DFT results

According to transition-state theory on HSE06-D3(BJ)//r2SCAN+rVV10, the reaction O-H* + SiH3(NiPr2) → O-SiH3* + HNiPr2 (first ligand exchange) on amorphous SiO2 with 4.1 OH groups per square nanometer (A = 1.45 nm² per surface cell) (remark: r2SCAN+rVV10 missed its lab check on barriers; one patch of a glass that a learned potential made; the products lie above the transition state; the reference surface relaxed to a lower form) has a base-10 logarithm of the rate constant (s⁻¹) at 100 °C, with the adsorbed state as the initial state of 8.3, a base-10 logarithm of the rate constant (s⁻¹) at 200 °C, with the adsorbed state as the initial state of 9.1, a base-10 logarithm of the rate constant (s⁻¹) at 300 °C, with the adsorbed state as the initial state of 9.6 and a base-10 logarithm of the rate constant (s⁻¹) at 400 °C, with the adsorbed state as the initial state of 10.0. According to transition-state theory on HSE06-D3(BJ)//r2SCAN+rVV10 with a ωB97M-V cluster correction, the reaction Si3H8(g) → SiH(SiH3)2* + H* (dissociative adsorption) at the two atoms of the upper terrace's last dimer (bare Si and bare Si) on otherwise H-passivated Si(001)-2×1 surface with rebonded SB steps (A = 4.73 nm² per surface cell) (remark: r2SCAN+rVV10 missed its lab check on barriers) has a base-10 logarithm of the rate constant (s⁻¹) at 800 °C, with the adsorbed state as the initial state of 10.8 and a base-10 logarithm of the rate constant (s⁻¹) at 1000 °C, with the adsorbed state as the initial state of 11.0. At the transition-state theory on HSE06-D3(BJ)//r2SCAN+rVV10 level, the reaction GaCH3* → Ga* + CH3* (decomposition of an adsorbed fragment; the group's CH3 moves to a surface Ge atom that is two bonds from its site) bridging the two atoms of one dimer (Ge and Ge) on otherwise clean Si(001)-(2×1) with all first-layer atoms being Ge (A = 2.36 nm² per surface cell) (remark: r2SCAN+rVV10 missed its lab check on barriers; the surface rearranged as it relaxed) shows a lg(k/s⁻¹), path start → TS, at 400 °C of 5.2, a lg(k/s⁻¹), path start → TS, at 600 °C of 7.0, a lg(k/s⁻¹), path start → TS, at 800 °C of 8.0 and a lg(k/s⁻¹), path start → TS, at 1000 °C of 8.8. At the transition-state theory on HSE06-D3(BJ)//r2SCAN+rVV10 with a ωB97M-V cluster correction level, the etch step (*Ge)3GeH + H2O(g) + H2O(g) → (*Ge)2GeH(OH) + *GeH + H2O(g) (H2O breaking the Ge-Ge back bond, with a second H2O as the proton's relay) on (111) surface of germanium with every outermost atom terminated by a single hydrogen atom (simulation cell of 1.25 nm²) (remark: r2SCAN+rVV10 missed its lab check on barriers) shows a log10 of the forward rate constant (s⁻¹) at 25 °C, starting from the adsorbed reactant of -36.2, a log10 of the forward rate constant (s⁻¹) at 250 °C, starting from the adsorbed reactant of -16.6 and a log10 of the forward rate constant (s⁻¹) at 600 °C, starting from the adsorbed reactant of -6.2. At the transition-state theory on rev-vdW-DF2//r2SCAN+rVV10 level, the reaction AsH3(g) → AsH2* + H* (dissociative adsorption) at the two atoms of one dimer (bare Si and bare Si) on clean Si(001)-2x1, one subsurface As just under the site (A = 2.36 nm² per surface cell) (remark: r2SCAN+rVV10 missed its lab check on barriers) shows a base-10 logarithm of the rate constant (s⁻¹) at 800 °C, with the adsorbed state as the initial state of 10.1 and a base-10 logarithm of the rate constant (s⁻¹) at 1000 °C, with the adsorbed state as the initial state of 10.5. At the transition-state theory on rev-vdW-DF2//r2SCAN+rVV10 level, the reaction SiH2Cl2(g) → SiHCl2* + H* (dissociative adsorption; SiHCl2 goes to the C atom and H to the Si atom) at the two atoms of one dimer (bare Si and bare C) on clean Si(001)-(2×1) (A = 2.36 nm² per surface cell) (remark: r2SCAN+rVV10 missed its lab check on barriers) shows a base-10 logarithm of the rate constant (s⁻¹) at 800 °C, with the adsorbed state as the initial state of 10.4 and a base-10 logarithm of the rate constant (s⁻¹) at 1000 °C, with the adsorbed state as the initial state of 10.6. At the transition-state theory on r2SCAN+rVV10 level, the reaction SiH2Cl2(g) → SiH2Cl* + Cl* (dissociative adsorption) at the two atoms of one dimer (bare Si and bare Si) on Si(001) 2×1 surface, H-terminated away from the reaction site, with one Ga atom in the nearest top-layer site of the same kind not bonded to the reaction site (no H bonded to Ga, surface unit cell of 2.36 nm²) (remark: this method missed its lab check on barriers) shows a base-10 logarithm of the rate constant (s⁻¹) at 800 °C, with the adsorbed state as the initial state of 11.3 and a base-10 logarithm of the rate constant (s⁻¹) at 1000 °C, with the adsorbed state as the initial state of 11.3. At the transition-state theory on ωB97M-V//r2SCAN+rVV10 level, the reaction O-H* + AlMe2(OiPr) → O-AlMe(OiPr)* + CH4 (first ligand exchange) on hydroxylated hexagonal La2O3(0001) (10.0 OH nm⁻²) (A = 1.20 nm² per surface cell) (remark: r2SCAN+rVV10 missed its lab check on barriers; a higher saddle may lie on the way) shows a base-10 logarithm of the rate constant (s⁻¹) at 100 °C, with the adsorbed state as the initial state of 0.8, a base-10 logarithm of the rate constant (s⁻¹) at 200 °C, with the adsorbed state as the initial state of 3.2, a base-10 logarithm of the rate constant (s⁻¹) at 300 °C, with the adsorbed state as the initial state of 4.8 and a base-10 logarithm of the rate constant (s⁻¹) at 400 °C, with the adsorbed state as the initial state of 5.9. According to transition-state theory on ωB97M-V//r2SCAN+rVV10 with a CCSD(T) cluster correction, the reaction Si3H8(g) + H* → SiH3* + Si2H6(g) (exchange with a surface group; the molecule's Si atom gives one of its own H atoms to the leaving group, and takes the surface's) at a surface Si atom on strained Si0.75Ge0.25(001)-(2×1):H, lattice-matched in plane to Si (strain −1.0%) (A = 2.36 nm² per surface cell) (remark: not checked against measurements; one random arrangement of the alloy) has a base-10 logarithm of the rate constant (s⁻¹) at 800 °C, with the adsorbed state as the initial state of 3.5 and a base-10 logarithm of the rate constant (s⁻¹) at 1000 °C, with the adsorbed state as the initial state of 5.0.